First-principles data

When orthorhombic Al<sub>3</sub>BiO<sub>6</sub> in Pcca is calculated with r2SCAN+rVV10, the mass per unit volume is 6.23 g/cc, the formation energy with respect to competing phases is 34 meV atom⁻¹ and the cohesion energy is 5.93 eV atom⁻¹.

When triclinic BErH<sub>6</sub> in P-1 is calculated with r2SCAN+rVV10 (remark: 4f levels left out), the theoretical smallest direct gap is 2.00 eV.